MACE-MPA-0 (machine-learned potential) gives Ni2MoSi2 (space group P4/mbm, tetragonal) a bulk elastic modulus of 263 GPa. PET-OMAD-S (machine-learned potential) predicts that TaSi7C8 (space group R3m, rhombohedral) has a bulk elastic modulus of 209 GPa. MACE-MPA-0 (machine-learned potential) predicts that TiTaNi2Al4 (space group Pmm2) has a bulk elastic modulus of 148 GPa. DFT (r2SCAN) gives In2YN3 (space group Immm, orthorhombic) a bulk elastic modulus of 175 GPa. DFT-PBEsol gives SnAg5Sc6 (space group Immm, orthorhombic) a bulk elastic modulus of 90 GPa. MEAM (force field) predicts that WNi3 (space group I4/mmm) has a bulk elastic modulus of 318 GPa. DFT-PBEsol gives MnNb5 (space group P4/mmm, tetragonal) a bulk elastic modulus of 196 GPa. PET-MAD-S 1.6 (machine-learned potential) predicts that Sc4C2Bi (space group R-3m, rhombohedral) has a bulk elastic modulus of 68 GPa. MACE-MPA-0 (machine-learned potential) predicts that Ga2Zn6Ag3BO12 (space group I222, orthorhombic) has a bulk elastic modulus of 120 GPa. PET-OMat-S (machine-learned potential) gives NiCoZrHf (space group Amm2, orthorhombic) a bulk elastic modulus of 147 GPa. DFT-PBEsol gives Ti2MgC (space group P6_3/mmc, hexagonal) a bulk elastic modulus of 102 GPa. hybrid DFT (HSE06) gives W5Ti2C3N4 (space group P3m1, trigonal) a bulk elastic modulus of 365 GPa.